First-principles data

B-diniobium pentoxide, yttrium-on-niobium substitution (Y_Nb), 25% Y
functional: hybrid DFT (HSE06)
calculated gap between filled and empty levels: 2.162 eV
net spin moment of the cell: 2 μB
largest spin moment on one atom: 0.760 μB

paraelectric antimony sulphoiodide, mercury-on-antimony substitution (Hg_Sb), 1 in 8
functional: BEEF-vdW
remark: doubtful: it includes the strain energy of another functional's geometry
substitution energy: 2.04 eV

4Hc-tantalum(IV) selenide (P6₃mc)
functional: rev-vdW-DF2
density of states within about 0.4 eV of the Fermi level: 0.685 states/eV per atom

Al₂CoIr₂MnTi₂ (P4̄m2), neutral vacant titanium site (Va_Ti), 32-atom cell, from the pure elements
functional: SOGGA
remark: doubtful: it includes the strain energy of another functional's geometry
formation energy: 4.91 eV

Hf₂InZn₃ (Fmmm), neutral hafnium-on-indium antisite defect (Hf_In), 36-atom cell, from the pure elements
functional: DFT (r2SCAN)
formation energy: 1.46 eV

Au₈Hf₅Sc (Amm2)
functional: PET-OMAD-S (machine-learned potential)
bulk modulus: 143 GPa

Co₅IrSc₆ (010) surface (Cmmm), 6.6 Å film
functional: vdW-DF-cx
density of states within about 0.2 eV of the Fermi level: 1.073 states/eV per atom
spin polarisation near the Fermi level: -29.94 %
largest spin moment on one atom: 0.300 μB

BiCuO₂ (Immm), hydrogen-on-oxygen substitution (H_O), 1 in 16
functional: SevenNet-0 (machine-learned potential)
substitution energy: 2.75 eV

C₃GeTi₄ (P6₃/mmc), indium-on-germanium substitution (In_Ge), 25% In
functional: r2SCAN+SOC
density of states within about 0.4 eV of the Fermi level: 0.274 states/eV per atom

Sc4ZrNi5 (P4/mmm), (110) surface, 4.4 Å film
functional: DFT (r2SCAN)
density of states within about 0.2 eV of the Fermi level: 0.830 states/eV per atom

Cr₂AlC (chromium aluminium carbide) (R3m), vanadium-on-chromium substitution (site 2 of 2), 1 in 14
functional: r2SCAN+rVV10
substitution energy: -1.00 eV

Ba₂O₇PV (Cm), neutral oxygen interstitial (Oᵢ), 33-atom cell
functional: DD-r2SCANH
calculated widest gap near the Fermi level: 6.564 eV
calculated gap between filled and empty levels: 6.564 eV

C₂S₂Ti₃Zr (P3m1), neutral vacant zirconium site (Va_Zr), 32-atom cell
functional: r2SCAN+SOC
density of states within about 0.4 eV of the Fermi level: 0.323 states/eV per atom

C₄HfMoTa₂ (010) surface (C2/m), 4.7 Å film
functional: DFT-PBEsol
calculated band gap: 0.00 eV

FeNb₃Ni (Fmmm)
functional: GAM
density of states within about 0.4 eV of the Fermi level: 1.208 states/eV per atom

Fe₄Si₂Zr (100) surface (P4₂/mnm), 6.8 Å film
functional: hybrid DFT (HSE06)
remark: doubtful: it includes the strain energy of another functional's geometry
surface energy: 2.26 J/m2

BS₅Y₆ (C2/m), neutral vacant sulfur site (Va_S) (site 1 of 3), 36-atom cell, from the pure elements
functional: hybrid DFT (HSE06)
remark: doubtful: it includes the strain energy of another functional's geometry
formation energy: 4.56 eV

TbIr2Si2 (P4/nmm)
functional: hybrid DFT (HSE06)
density of states within about 0.2 eV of the Fermi level: 0.380 states/eV per atom
spin polarisation near the Fermi level: 0.66 %
largest spin moment on one atom: 6.086 μB
experimental value: TbIr2Si2 (I, I4/mmm): ordered moment = 8.1 μB (for Tb)

Ca3Pd2Au (Cmmm), (010) surface, 14.8 Å film
functional: hybrid DFT (HSE06)
work function: 2.72 eV

AlO₄W (P2₁/c)
functional: BEEF-vdW
density of states within about 0.4 eV of the Fermi level: 0.473 states/eV per atom

BaPdZn₂ (112̄0) surface (R3m), 6.6 Å film
functional: hybrid DFT (HSE06)
density of states within about 0.2 eV of the Fermi level: 0.483 states/eV per atom

Na₂S₆Sn₂Zn (Fdd2), lithium-on-sodium substitution (Li_Na), 1 in 8
functional: DFT-PBEsol
calculated widest gap near the Fermi level: 1.683 eV
calculated gap between filled and empty levels: 1.683 eV
experimental value: undoped Na2S6Sn2Zn (orthorhombic, Fdd2): band gap = 2.71 eV

S₃SeTe₂Zn₆ (Cm), neutral vacant sulfur site (Va_S) (site 1 of 3), 24-atom cell, from the pure elements
functional: hybrid DFT (HSE06)
remark: doubtful: it includes the strain energy of another functional's geometry
formation energy: 3.65 eV

Ta4GaC3 (P63/mmc), Si substituting for Ga, 25% Si
functional: hybrid DFT (HSE06)
density of states within about 0.4 eV of the Fermi level: 0.270 states/eV per atom